Simulation summary

Sn3Se4Te2 (space group P-3m1) by DFT-LDA -> density of electronic states g(E) within roughly 0.2 eV on either side of the Fermi level 0.257 states/eV per atom
Mg₃Zn₂O₅ (space group R3̄m) by WC -> E_form -2.34 eV/atom